{"formula": "clean Al(100) surface after addition of 0.8 Cl/nm²", "case": "recoil ejection of Cl from the surface, single trajectory, topmost Cl bonded to 2 Al atoms of the slab and given 3.972 eV of kinetic energy along the outward normal, 1.27 nm² supercell, T = 0 K", "xc": "r2SCAN molecular dynamics", "remark": "the fragment may still share charge with the slab where its flight was stopped", "largest force drawing Cl back toward the surface [eV/Å]": 1.56, "displacement of Cl along the outward surface normal at the maximum restoring force [Å]": 0.76, "polar emission angle as the Cl comes clear of the surface [deg]": 0, "lateral translational energy of Cl upon detachment from the surface [eV]": 0.00, "substrate kinetic energy as the chlorine atom escapes from the surface [eV]": 0.08, "largest substrate-atom displacement u_max at the instant the emitted Cl gets clear [Å]": 0.50}